DFT results

Compound; Space group; System; Method; Vacuum work function [eV]
skutterudite Ru₄SrSb₁₂; -; (110) surface, terminated by half a plane of Sb over Sb; r²SCAN; 4.60
NiBiSe; P2₁3; (110) surface, terminated by NiBiSe over Ni; r²SCAN; 4.75
Zn₂AgPdSc₄; R3̄m; (101̄1) surface, terminated by half a plane of Ag over Sc; r²SCAN; 3.51
FeScSi; Pnma; (100) surface, terminated by Sc over Fe; r²SCAN; 2.84
D019 WIr3; P63/mmc; (10-11) surface, ending in WIr over 2 Ir; r²SCAN; 4.72
Bi₂Y₆SbTe₃; C2/m; (001) surface, terminated by half a plane of Te over Y and Bi; r2SCAN+rVV10; 3.72
GaIn₂Mg₃Ca₃; P6̄2m; (112̄1) surface, terminated by 2 In over 2 Ca; r²SCAN; 3.53
hexagonal iron monogermanide; -; (0001) surface, terminated by Fe₃Ge over 2 Ge; r²SCAN; 5.03
Rh₂ErSi₂; I4/mmm; (001) surface, terminated by Si over 2 Rh; r²SCAN; 4.67
IrMn₂; Cmcm; (131) surface, terminated by IrMn2 over IrMn2; r²SCAN; 4.73
Ga₅MgO₈; F4̄3m; (310) surface, terminated by 2 O over MgGa₃; r²SCAN; 3.26
Cu₄YCaSi₄; P4/mmm; (001) surface, terminated by Ca over Si; r²SCAN; 2.56
CuZr₂Si₄; Cmcm; (110) surface, terminated by Zr over Si, Si and Cu; r²SCAN; 3.84
tantalum triselenide; P2₁/m; (001) surface, terminated by Se over Se and Se; r2SCAN+rVV10; 5.52
PtSrSi; P2₁3; (100) surface, terminated by Si over Sr; r²SCAN; 3.37
Ga₂ZnBaSi; Imm2; (001) surface, terminated by half a plane of Ba over Si; r²SCAN; 2.18